pair of neutral Ar and Kr atoms in vacuum, most stable electronic state found within the spin-unrestricted approach
functional: scalar-relativistic r²SCAN
⟨S²⟩(R = 1.8 Å): 0.00
⟨S²⟩(R = 2 Å): 0.00
⟨S²⟩(R = 2.2 Å): 0.00
⟨S²⟩(R = 2.4 Å): 0.00
⟨S²⟩(R = 2.6 Å): 0.00
⟨S²⟩(R = 2.8 Å): 0.00

a-SiO₂, surface OH number density = 4.1 per nm², etch step (*O)3Si(OH) + HCl(g) + H2O(g) → (*O)3SiCl + H2O(g) + H2O(g) (HCl replacing OH, with H2O as the proton's relay), starting geometry around one Si atom: Si-O bonds of 1.59, 1.61, 1.64 and 1.65 Å, in a cell of 1.45 nm²
functional: HSE06-D3(BJ)//r²SCAN+rVV10
remark: r2SCAN+rVV10 missed its lab check on barriers; a higher saddle may lie on the way; one patch of a glass that a learned potential made; one site of one small amorphous model; the saddle covers only a later part of the step; the surface is metastable, as it has a lower form
activation barrier relative to the adsorbed state: 1.18 eV
transition-state energy relative to the separated reactants: 0.01 eV
overall activation barrier including product desorption (maximum energy increase from any state to a subsequent one): 1.63 eV